Compound; System; Method; Remark; Result
adsorbate-free buckled-dimer Si(100)-p(2×2) surface; one impact of a neutral 50 eV Ar atom, incident at 55° from the normal, on a line that passes 0.80 Å from Si at the top and 1.31 Å from Si 1.4 Å below the top, slab at 0 K, depths below the host's highest atom, negative above it; r2SCAN molecular dynamics; one trajectory, not a mean; "rise in potential energy 23.5 fs into the simulation 6.60 eV; rise in potential energy 30.1 fs into the simulation 4.19 eV; rise in potential energy 49 fs into the simulation 14.84 eV; rise in potential energy 68.2 fs into the simulation 9.72 eV; rise in potential energy 93.7 fs into the simulation 19.68 eV; rise in potential energy 112.8 fs into the simulation 18.68 eV"
clean (111)-oriented platinum surface; one impact of a neutral 4 eV Xe atom, projectile launched 45° from the normal, aimed to miss one top-layer platinum atom by 1.30 Å and another by 0.93 Å, 0 K substrate, depths taken from the highest host atom, negative above it; r2SCAN molecular dynamics; one trajectory, not a mean; "rise in potential energy 1.3 fs into the simulation -0.06 eV; rise in potential energy 27.2 fs into the simulation -0.09 eV; rise in potential energy 53.7 fs into the simulation -0.13 eV; rise in potential energy 80.1 fs into the simulation -0.07 eV; rise in potential energy 107.1 fs into the simulation 0.30 eV; rise in potential energy 136.2 fs into the simulation 1.10 eV"
Si0.5Ge0.5(100)-(2×1):H surface (initially one H per dimer atom) with HCl added at a coverage of 3.3 nm⁻²; recoil ejection of GeH2 from the surface, 1.22 nm² cell, 0 K, one simulation of a 5.147 eV kick along the outward normal to the whole GeH2 unit, which is anchored by 2 Ge-Ge bonds and whose Ge sits 3.37 Å below the top atom; r2SCAN molecular dynamics; -; "rise in potential energy 16.19 fs into the simulation 0.94 eV; rise in potential energy 31.59 fs into the simulation 2.20 eV; rise in potential energy 53.43 fs into the simulation 3.35 eV; rise in potential energy 92.95 fs into the simulation 3.64 eV; rise in potential energy 147.29 fs into the simulation 3.67 eV; rise in potential energy 197.07 fs into the simulation 3.59 eV"
clean (100)-oriented tungsten surface; one impact of a neutral 8 eV He atom, incident along the normal, on a line that passes 0.19 Å from W 1.5 Å below the top and 0.21 Å from W 4.7 Å below the top, slab at 0 K, depths below the host's highest atom, negative above it; r2SCAN molecular dynamics; one trajectory, not a mean; "rise in potential energy 0.7 fs into the simulation 0.11 eV; rise in potential energy 4 fs into the simulation 0.36 eV; rise in potential energy 7.4 fs into the simulation 0.97 eV; rise in potential energy 11.1 fs into the simulation 2.21 eV; rise in potential energy 15.3 fs into the simulation 3.96 eV; rise in potential energy 20.1 fs into the simulation 7.34 eV"
bare monoclinic HfO2(-111); one impact of a neutral 25 eV He atom, incident along the normal, aimed at a point 0.1 Å from the highest Hf atom, on a line that passes 1.69 Å from O at the top and 0.10 Å from Hf 0.9 Å below the top, slab at 0 K, depths below the host's highest atom, negative above it; r2SCAN molecular dynamics; one trajectory, not a mean; "rise in potential energy 0.4 fs into the simulation 0.00 eV; rise in potential energy 2.2 fs into the simulation 0.03 eV; rise in potential energy 4.1 fs into the simulation 0.21 eV; rise in potential energy 6 fs into the simulation 1.60 eV; rise in potential energy 8.9 fs into the simulation 24.47 eV; rise in potential energy 11.4 fs into the simulation 2.21 eV"
amorphous SiO2 with 1.4 free OH groups per nm²; one impact of a neutral 35 eV Ar atom, incident along the normal, aimed at a point 0.1 Å from the highest Si atom, on a line that passes 1.28 Å from O at the top and 1.96 Å from H 0.1 Å above the top, slab at 0 K, depths below the host's highest atom, negative above it; r2SCAN molecular dynamics; "one trajectory, not a mean; a learned potential made the glass"; "rise in potential energy 39.8 fs into the simulation 13.19 eV; rise in potential energy 56.2 fs into the simulation 17.04 eV; rise in potential energy 71 fs into the simulation 19.17 eV; rise in potential energy 86 fs into the simulation 21.33 eV; rise in potential energy 126.5 fs into the simulation 17.85 eV; rise in potential energy 207.6 fs into the simulation 19.08 eV"